DFT results

When a single Zr adatom at an A step (with a square microfacet) of Os(0001) is calculated with r²SCAN+rVV10 (remark: this method missed its lab check on barriers), the terrace hopping barrier, upper terrace is 0.389 eV, the Ea for hopping along the step foot is 0.713 eV, the EES (hopping), descent saddle relative to terrace saddle is 0.729 eV and the ES barrier for descent by exchange, E_saddle(step) − E_saddle(terrace) is 1.025 eV.

We ran r²SCAN+rVV10 on one Pd adatom at the A step of Re(0001), the step with a square microfacet (remark: this method missed its lab check on barriers) and found that its terrace hopping barrier, upper terrace is 0.359 eV, its Ea for hopping along the step foot is 0.800 eV, its hopping barrier for interlayer transport down the step, measured from the upper-edge site is 0.539 eV, its EES (hopping), descent saddle relative to terrace saddle is 0.177 eV, its step-descent barrier by exchange, from the upper step edge is 0.813 eV and its ES barrier for descent by exchange, E_saddle(step) − E_saddle(terrace) is 0.451 eV.